Calculated properties

Q: What does HSE06 give for indium aluminum copper oxide (InAlCuO4) (space group No. 160)?
A: The total magnetic moment per atom is 0.14 μB per atom.

Task: estimate the LDA (VWN) result for a free-standing 2D crystal of MnBi2S2Te2.
Answer: total magnetic moment per atom 0.71 μB per atom

Q: What does HSE03 give for a free-standing 2D crystal of CoC2N2S2?
A: The total magnetic moment per atom is 0.14 μB per atom.

Q: What does r2SCAN give for Li2Ba3V4O13 (space group I4/mmm)?
A: The total magnetic moment per atom is 0.09 μB per atom.

Q: What does r2SCAN give for niobium chromium selenide (NbCrSe2) (space group No. 187) (remark: not the ground state)?
A: The total magnetic moment per atom is 1.09 μB per atom.

Q: What does PBEsol give for hafnium vanadium nitride (HfVN2) (space group No. 123) (remark: not the ground state)?
A: The total magnetic moment per atom is 0.32 μB per atom.

Q: What does PBE give for ilmenite-type manganese metastannate (space group No. 148) ((0001)-plane biaxial strain: -2.25%)?
A: The total magnetic moment per atom is 0.00 μB per atom.

Task: estimate the r2SCAN result for Fe5Co2 intermetallic (space group No. 69) ((001)-plane biaxial strain: +2.4%, cell clamped out of plane).
Answer: total magnetic moment per atom 2.44 μB per atom

Q: What does r2SCAN give for SrMn2As2 (space group P-3m1) (spins alternating (11-20) planes)?
A: The total magnetic moment per atom is 0.00 μB per atom.

Task: estimate the PBE+U result for Gd2RhGa8 intermetallic (space group No. 123).
Answer: total magnetic moment per atom 0.00 μB per atom

Task: estimate the r2SCAN result for TiReS2Se2 (space group No. 156).
Answer: total magnetic moment per atom 0.12 μB per atom

Q: What does PBE give for Cs2MoNaF6 (space group Fm-3m) (+2.4% biaxial strain in the (111) plane)?
A: The total magnetic moment per atom is 0.30 μB per atom.

Task: estimate the PBE result for Mo3Fe3Sn2 intermetallic (space group No. 166).
Answer: total magnetic moment per atom 0.69 μB per atom

Q: What does r2SCAN give for Cr2PCl (space group No. 115)?
A: The total magnetic moment per atom is 2.00 μB per atom.

Task: estimate the r2SCAN result for RhCo (space group Fd-3m).
Answer: total magnetic moment per atom 1.23 μB per atom

Q: What does r2SCAN give for Co3Pt3Cu2 intermetallic (space group No. 160)?
A: The total magnetic moment per atom is 0.80 μB per atom.